Q: What does PBEsol give for AsBiPd<sub>6</sub> (space group R-3m, no. 166) (uniaxial [0001] strain of +1.5%)?
A: The volume is 16.0 Å³/atom.

Q: What does HSE06 give for CdHgS<sub>4</sub>Zn<sub>2</sub> (space group I-42m, no. 121) (uniaxial [001] strain of +2%)?
A: The volume is 22.8 Å³/atom.